Simulation summary

With ωB97M-V/SMD//B3LYP-D4 with no outer waters, we obtain for [Ag(C₂H₃O₂)(OH)]⁻(aq) (linear, singlet, ligand bound by 1 carboxyl O; ligand, in any protonation state: acetate) an Ag partial atomic charge (IAO) of 0.65 e, an intrinsic atomic orbital charge on the acetate ligand of -0.83 e, a hydroxide ligand IAO charge of -0.81 e and a partial charge on the most positive H atom from intrinsic atomic orbital analysis of 0.365 e.